Q: What does MGGAC give for the (001) face of orthorhombic Ni6 Pt5 V1 (Immm) (5.6 Å thick layer) (remark: doubtful)?
A: The vacuum work function is 5.02 eV.

Task: estimate the WC result for hexagonal Bi1 Ga4 In1 (P6/mmm).
Answer: calculated band gap 0.00 eV

Task: estimate the LDA result for As substituting for S (site 2 of 2) in a sheet of Mo2S2SeTe (8.33% As) (remark: doubtful).
Answer: vacuum work function 5.14 eV

Task: estimate the r2SCAN result for Al-site Be (Be_{Al}) (site 2 of 2) in monoclinic Al2 Ca1 O4 (P21/m) (substitution level 1/8).
Answer: unit cell dimension a 5.536 Å, unit-cell parameter b 3.736 Å, c lattice constant 7.081 Å, ⟨d⟩ from the doped site to its 6 NNs 1.908 Å and atomic volume change ΔΩ/Ω_0 -1.046 %